DFT results

* HfRu₂Si (space group P4/mmm): GGA-PBEsol (remark: doubtful: the cell and its end members may not have kept one structure) energy of mixing from RuSi and RuHf in the Pm-3m structure -17.16 meV/atom